First-principles data

crystal  case  theory  remark  average static electronic dipole polarizability [Å^3]
gaseous MoMeF4  name: tetrafluoro(methyl)molybdenum  ωB97M-V without VV10//ωB97X-D3(BJ)  not checked against measurements  8.38
gaseous SnH(CF3)  name: hydrido(trifluoromethyl)tin  ωB97M-V without VV10//ωB97X-D3(BJ)  not checked against measurements  8.92
gaseous IF3  name: iodine trifluoride  ωB97M-V without VV10//ωB97X-D3(BJ)  not checked against measurements  5.64
gaseous HfF3  name: hafnium trifluoride  ωB97M-V without VV10//ωB97X-D3(BJ)  not checked against measurements  6.78
gaseous Ta(NtBu)(NMe2)  name: (tert-butylimido)(dimethylamido)tantalum  ωB97M-V without VV10//ωB97X-D3(BJ)  not checked against measurements  25.3
gaseous CI2  name: diiodomethylene  ωB97M-V without VV10//ωB97X-D3(BJ)  not checked against measurements  12.9
gaseous SiHCl2I  name: dichloroiodosilane  ωB97M-V without VV10//ωB97X-D3(BJ)  not checked against measurements  12.9
gaseous V(NH2)2  name: diamidovanadium  ωB97M-V without VV10//ωB97X-D3(BJ)  not checked against measurements  9.49
gaseous GaH(NH2)2  name: diamidohydridogallium  ωB97M-V without VV10//ωB97X-D3(BJ)  not checked against measurements  7.20
gaseous InH3(SMe2)  name: (dimethyl sulfide)trihydridoindium  ωB97M-V without VV10//ωB97X-D3(BJ)  not checked against measurements  13.6
gaseous AlMe(tBu)  name: (tert-butyl)(methyl)aluminium  ωB97M-V without VV10//ωB97X-D3(BJ)  not checked against measurements  16.1
gaseous ReI3  name: rhenium triiodide  ωB97M-V without VV10//ωB97X-D3(BJ)  not checked against measurements  22.9
gaseous InH(NEtMe)  name: (ethylmethylamido)hydridoindium  ωB97M-V without VV10//ωB97X-D3(BJ)  not checked against measurements  14.1
gaseous FeCpCl  name: chloro(cyclopentadienyl)iron  ωB97M-V without VV10//ωB97X-D3(BJ)  not checked against measurements  13.5
gaseous Sc(OMe)3  name: trimethoxoscandium  ωB97M-V without VV10//ωB97X-D3(BJ)  not checked against measurements  13.2
gaseous PbCl2  name: lead dichloride  ωB97M-V without VV10//ωB97X-D3(BJ)  not checked against measurements  10.6
gaseous IrBr(CO)3  name: bromotricarbonyliridium  ωB97M-V without VV10//ωB97X-D3(BJ)  not checked against measurements  15.7
gaseous HfCl3(NCO)  name: trichloro(isocyanato)hafnium  ωB97M-V without VV10//ωB97X-D3(BJ)  not checked against measurements  15.4
gaseous Zn(OEt)2  name: diethoxozinc  ωB97M-V without VV10//ωB97X-D3(BJ)  not checked against measurements  12.2
gaseous MnS2  name: manganese disulfide  ωB97M-V without VV10//ωB97X-D3(BJ)  not checked against measurements; spin-contaminated  11.6
gaseous Hf(vinyl)(OMe)3  name: trimethoxo(vinyl)hafnium  ωB97M-V without VV10//ωB97X-D3(BJ)  not checked against measurements  18.0
gaseous MnS  name: manganese monosulfide  ωB97M-V without VV10//ωB97X-D3(BJ)  not checked against measurements  10.1
gaseous PdMe  name: methylpalladium  ωB97M-V without VV10//ωB97X-D3(BJ)  not checked against measurements  7.22
gaseous GaH2Cl  name: chlorodihydridogallium  ωB97M-V without VV10//ωB97X-D3(BJ)  not checked against measurements  6.57
gaseous In(iPr-fmd)2  name: bis(N,N'-diisopropylformamidinato)indium  ωB97M-V without VV10//ωB97X-D3(BJ)  not checked against measurements  37.4
gaseous ZrF3  name: zirconium trifluoride  ωB97M-V without VV10//ωB97X-D3(BJ)  not checked against measurements  6.65
gaseous Mo(O)EtCl  name: chloro(ethyl)oxomolybdenum  ωB97M-V without VV10//ωB97X-D3(BJ)  not checked against measurements; a ground state's spin is unsure  12.2
gaseous TaCl4(NMe2)  name: tetrachloro(dimethylamido)tantalum  ωB97M-V without VV10//ωB97X-D3(BJ)  not checked against measurements  20.3
gaseous RhF(CO)2  name: dicarbonylfluororhodium  ωB97M-V without VV10//ωB97X-D3(BJ)  not checked against measurements  8.95
gaseous Sn(NMe2)3  name: tris(dimethylamido)tin  ωB97M-V without VV10//ωB97X-D3(BJ)  not checked against measurements  24.5
gaseous IrO2H  name: hydridodioxoiridium  ωB97M-V without VV10//ωB97X-D3(BJ)  not checked against measurements  6.28
gaseous SiMe3(NCO)  name: (isocyanato)trimethylsilane  ωB97M-V without VV10//ωB97X-D3(BJ)  not checked against measurements  12.6